HSE06 (partly with r2SCAN force constants) + T-matrix and Boltzmann transport predicts that substitutional Cr in Si (charge-neutral, N↑ − N↓ = 2) (remark: the same calculation in r2SCAN missed its lab check; leaves out scattering by the defect's spin or reorientation; from a small supercell, whose images affect the defect strongly) has a threshold defect concentration (10% decrease in lattice thermal conductivity κ$_{lat}$, 300 K) of 4.3e+18 per cm³ and a threshold defect concentration (50% decrease in lattice thermal conductivity κ$_{lat}$, 300 K) of 8.8e+19 per cm³.